crystal, method, Wulff-averaged surface energy from slabs optimized solely with a machine-learned force field [J/m2], area fraction of the dominant facet family in the Wulff shape (slabs relaxed by MLIP only) [%], flatness of the equilibrium crystal shape from slabs relaxed only with a machine-learned interatomic potential, equilibrium morphology elongation from slabs optimized solely with a machine-learned force field, sphericity Ψ of the Wulff construction from MLIP-relaxed slabs without DFT relaxation
O2-type LiCoO₂, "PET-OMat, on slabs that it relaxed and DFT didn't", 1.10, 56, 1, 1.11, 0.93